{"compound": "LuCoC₂", "space_group": "Amm2", "method": "PBE+D3", "μ_spin(Co) [μ_B]": 0.00}
{"compound": "LaCoGe₃", "space_group": "I4mm", "method": "DFT-PBE", "μ_spin(Co) [μ_B]": 0.00}
{"compound": "CdCl2-type cobalt(II) chloride", "method": "AM05", "remark": "it relaxed far from the starting structure", "μ_spin(Co) [μ_B]": 2.46, "observed": "ordered moment = 3.1 μB (rhombohedral, for Co, neutron diffraction)"}
{"compound": "Heusler Co₂MnSi", "method": "PBE0", "μ_spin(Co) [μ_B]": 1.09, "μ_spin(Mn) [μ_B]": 3.38, "observed": "ordered moment = 0.75 μB (Heusler, for Co), ordered moment = 3.57 μB (Heusler, for Mn)"}
{"compound": "CdI2-type cobalt bromide", "method": "DFT-PBEsol", "μ_spin(Co) [μ_B]": 2.33, "observed": "ordered moment = 2.86 μB (for Co, 4.2 K)"}
{"compound": "Co₃Al₂Si₃O₁₂ garnet", "method": "B3LYP", "μ_spin(Co) [μ_B]": 2.67}
{"compound": "B20 cobalt monosilicide", "space_group": "P2₁3", "method": "optB86b-vdW", "μ_spin(Co) [μ_B]": 0.00}
{"compound": "L21 Co₂TiGa", "method": "HSE06+D3", "μ_spin(Co) [μ_B]": 1.53}